PrTe₄Tl₃ (R3̄m, rhombohedral) by r2SCAN -> energy of formation -0.74 eV/atom
KPt$_{4}$Ga$_{8}$ (I4/m) by PBE -> energy of formation -0.43 eV/atom